Simulation summary

Task: estimate the PBEsol, with the gap widened to HSE06's result for cubic Rb4Au3Br (#229) (carriers: holes).
Answer: optical dielectric constant ε∞ with the gap opened to match HSE06 4.8 and static permittivity εs (HSE06-corrected band gap) 9.7

Q: What does DFT (r2SCAN) give for cubic Hf3P4 (#220)?
A: The rigidity modulus is 81 GPa and the Young's modulus is 204 GPa.

Q: What does DFT (PBEsol) give for hexagonal SnTaS2 (#194)?
A: The B0 is 83 GPa.

Q: What does r2SCAN, from the optical spectrum give for cubic TiRuIr6 (#225)?
A: The free-carrier plasma energy is 7.47 eV.

Q: What does DFT (r2SCAN) give for Y4ZrRu2N (C2/c)?
A: The magnetization M is 0.00 μB/atom.

Q: What does DFT (r2SCAN) give for rhombohedral MgV2B6 (#166)?
A: The formation energy from the elements is -0.61 eV/atom.

Q: What does DFT (r2SCAN) give for the (031) surface of orthorhombic HfTa8MoGa2 (#66)?
A: The γ_surf is 2.37 J/m^2.

Q: What does DFT (r2SCAN) give for the (001) surface of monoclinic Hf2ZrTaB4 (#6)?
A: The γ_surf is 2.15 J/m^2.

Q: What does DFT (r2SCAN) give for orthorhombic YTe (yttrium monotelluride) (#63)?
A: The max. atomic moment is 0.45 μ_B, the magnetization is 0.00 T, the unsigned degree of spin polarisation at EF is 0.00 % and the E(lowest non-FM order) − E(FM) is -6 meV per magnetic atom.

Q: What does DFT (r2SCAN) give for AcGaN2 (P212121)?
A: The density is 8.77 g/cm³, the E_hull (compound itself excluded from the hull) is 143 meV atom⁻¹ and the cohesive energy of the solid is 4.87 eV/atom.

Task: estimate the DFT (r2SCAN) result for the (011) surface of orthorhombic HfSnO4 (#31) (remark: may be polar).
Answer: γ_surf 1.56 J/m^2

Q: What does DFT (PBEsol) give for triclinic Ca2Re8BeB7 (#1)?
A: The B0 is 247 GPa.